ωB97M-V//ωB97X-D3(BJ) gives gaseous Te(NH2)(NHtBu) (name: amido(tert-butylamido)tellurium) a proportion of Te 5p character in the extra electron's orbital in the optimised anion structure of 51 %, a proportion of N 2p character in the extra electron's orbital in the optimised anion structure of 38 % and an RMS radius of the excess-electron orbital in the relaxed anion of 2.2 Å.